At the DFT-HSE06 level, Ru$_2$LaBaGe$_2$ (P4mm, #99) shows a formation energy of -0.67 eV/atom.
According to DFT-r2SCAN, AlYLaIn (F$\bar{4}$3m, #216) has a formation energy of -0.51 eV/atom.
At the DFT-r2SCAN level, Sr2AuCu (Fm-3m) shows a formation energy of -0.33 eV/atom.
At the DFT-r2SCAN level, BiLi$_4$K$_2$As (Pmm2, #25) shows a formation energy of -0.65 eV/atom.
At the rSCAN level, IrAuSe$_2$ (R$\bar{3}$m, #166) (remark: doubtful: it includes the strain energy of another functional's geometry) shows a formation energy of -0.27 eV/atom.
According to DFT-r2SCAN, AlCuRh$_2$ (P4mm, #99) has a formation energy of -0.34 eV/atom.
At the r2SCAN+D3(BJ) level, HfSi4C5 (P3m1) shows a formation energy of -0.25 eV/atom.
At the optB88-vdW level, LaGeS (P4/nmm, #129) shows a formation energy of -1.56 eV/atom.
At the SCAN level, NiPt$_2$Fe (P4/mmm, #123) (remark: doubtful: it includes the strain energy of another functional's geometry) shows a formation energy of -0.39 eV/atom.
According to AM05, CuPt$_2$Hf (I4/mmm, #139) (remark: doubtful: it includes the strain energy of another functional's geometry) has a formation energy of -0.85 eV/atom.
At the DFT-PBEsol level, Ga$_5$N$_2$AsSb$_2$ (Cm, #8) shows a formation energy of -0.08 eV/atom.
At the DFT-PBEsol level, Mg3HgSSe3 (Amm2) shows a formation energy of -0.98 eV/atom.
At the DFT-r2SCAN level, Sn$_2$AgAu$_2$ (P3m1, #156) shows a formation energy of -0.02 eV/atom.
At the DFT-PBEsol level, ZnVF6 (P312) shows a formation energy of -2.61 eV/atom.
According to DFT-HSE06, Sc2SnS4 (C2/m) has a formation energy of -1.63 eV/atom.
At the DFT (LDA) level, HgSn$_2$Pb$_2$Te$_5$ (Cm, #8) (remark: doubtful: it includes the strain energy of another functional's geometry) shows a formation energy of -0.23 eV/atom.
At the PBEsol+SOC level, ZrSi$_4$C$_5$ (P3m1, #156) (remark: doubtful: it includes the strain energy of another functional's geometry) shows a formation energy of -0.11 eV/atom.
At the DFT-PBEsol level, Ga$_3$AlS$_2$Te$_4$ (P1, #1) shows a formation energy of -0.44 eV/atom.
At the SevenNet-0 (machine-learned potential) level, VZr2 (P6/mmm) shows a formation energy of 0.41 eV/atom.
According to DFT-PBEsol, GaCu$_3$Sr (I4mm, #107) has a formation energy of -0.11 eV/atom.
At the rev-vdW-DF2 level, SrPdF6 (R-3m) shows a formation energy of -2.39 eV/atom.
At the SG4 level, AlKS$_2$ (Ama2, #40) shows a formation energy of -1.19 eV/atom.
At the optB88-vdW level, Ru$_3$Nb (Pmm2, #25) shows a formation energy of -0.06 eV/atom.
According to DFT-PBEsol, Ti$_2$BaO$_5$ (C2, #5) has a formation energy of -3.20 eV/atom.
At the DFT-PBEsol level, Ti$_2$Zr$_3$NbN$_6$ (P$\bar{3}$m1, #164) shows a formation energy of -1.77 eV/atom.
According to TM, HgPdSc$_4$ (P4/mmm, #123) has a formation energy of -0.39 eV/atom.
According to PET-OMat-S (machine-learned potential), Hg3Mg4Se7 (R3) has a formation energy of -0.79 eV/atom.
At the r2SCAN-L level, Y$_2$B$_3$C (Imm2, #44) shows a formation energy of -0.52 eV/atom.
At the r2SCAN+rVV10+SOC level, KInS (P21/m) shows a formation energy of -0.91 eV/atom.
According to MS2, PbNaH (P2$_1$/m, #11) (remark: doubtful: it includes the strain energy of another functional's geometry) has a formation energy of -0.05 eV/atom.
At the DFT-HSE06 level, CdZn4S4Te (R3m) shows a formation energy of -0.81 eV/atom.
At the vdW-DF-cx level, Cd2SnS2Te (P3m1) shows a formation energy of -0.37 eV/atom.